Computed values

Crystal & Symmetry & System & Method & Remark & Result \\
\hline
YPdGa & P-62m & - & r²SCAN-L & doubtful & density of electronic states g(E) within roughly 0.2 eV on either side of the Fermi level 0.667 states/eV per atom \\
tetragonal MoGe$_{2}$ & - & - & PBEsol & - & density of electronic states g(E) within roughly 0.2 eV on either side of the Fermi level 0.234 states/eV per atom; average band velocity magnitude at E$_{F}$ 4.013 10⁵ m/s; G$_{VRH}$ 142.3 GPa; E$_{Hill}$ 337.8 GPa; elastic modulus C$_{11}$ 327.4 GPa; elastic modulus C$_{12}$ 120.1 GPa \\
Rh$_{2}$Co & C2/m & -1.5% strain applied along the [010] axis & PBEsol & - & density of electronic states g(E) within roughly 0.2 eV on either side of the Fermi level 1.390 states/eV per atom; spin polarization around the Fermi energy 11.11 %; largest local spin magnetic moment μ$_{spin}$ 1.851 μB; E$_{strained}$ − E$_{unstrained}$ 3.484 meV atom⁻¹; tension-positive uniaxial stress -5.863 GPa \\
CoNi$_{2}$ & Cmcm & - & LDA & - & density of electronic states g(E) within roughly 0.2 eV on either side of the Fermi level 1.232 states/eV per atom; spin polarization around the Fermi energy -73.80 %; largest local spin magnetic moment μ$_{spin}$ 1.601 μB \\
BiTeSe$_{3}$ & P2$_{1}$/m & at 6 GPa & OFR2 & - & density of electronic states g(E) within roughly 0.2 eV on either side of the Fermi level 0.183 states/eV per atom \\
Cu4Ag3Sn3 & P3m1 & - & LAK & doubtful & density of electronic states g(E) within roughly 0.2 eV on either side of the Fermi level 0.344 states/eV per atom \\
La$_{2}$Ni$_{4}$ZnGa$_{3}$ & P-4m2 & uniaxially strained by +2.4% along [110], zero transverse strain & r²SCAN & - & density of electronic states g(E) within roughly 0.2 eV on either side of the Fermi level 0.780 states/eV per atom; tension-positive uniaxial stress 2.465 GPa \\
Sn$_{3}$S$_{2}$Se$_{2}$Te$_{2}$ & P3m1 & - & vdW-DF & - & density of electronic states g(E) within roughly 0.2 eV on either side of the Fermi level 0.327 states/eV per atom \\
ZrFeBC & P4/nmm & - & LDA+SOC & not the ground state & density of electronic states g(E) within roughly 0.2 eV on either side of the Fermi level 0.432 states/eV per atom; largest local spin magnetic moment μ$_{spin}$ 1.292 μB; max. abs. orbital moment on a single atom 0.048 μB \\
Sn4Se5 & I4/m & +4.5% shear strain between [100] and [001] & HSE06 & - & density of electronic states g(E) within roughly 0.2 eV on either side of the Fermi level 0.390 states/eV per atom \\
V2MoTe6 & C2/m & - & r²SCAN & doubtful & density of electronic states g(E) within roughly 0.2 eV on either side of the Fermi level 0.348 states/eV per atom \\
V$_{6}$Cu$_{3}$Ag & Amm2 & under biaxial strain of +1% in the (100) plane & vdW-DF2 & - & density of electronic states g(E) within roughly 0.2 eV on either side of the Fermi level 0.836 states/eV per atom \\
Rh$_{8}$Ge & I4/mmm & under biaxial strain of +1.5% in the (110) plane & HISS & - & density of electronic states g(E) within roughly 0.2 eV on either side of the Fermi level 0.849 states/eV per atom \\
BeAl2P2 & P63/mmc & - & MGGAC & - & density of electronic states g(E) within roughly 0.2 eV on either side of the Fermi level 0.048 states/eV per atom \\
Sr$_{2}$FeIr$_{4}$Ge$_{3}$ & P-4m2 & lattice fixed to that of Ca$_{2}$FeIr$_{4}$Ge$_{3}$ & v2-sregTM & - & density of electronic states g(E) within roughly 0.2 eV on either side of the Fermi level 0.562 states/eV per atom; spin polarization around the Fermi energy -33.58 %; largest local spin magnetic moment μ$_{spin}$ 2.860 μB \\
TiNiZn$_{5}$ & P4/mmm & - & WC & - & density of electronic states g(E) within roughly 0.2 eV on either side of the Fermi level 0.474 states/eV per atom \\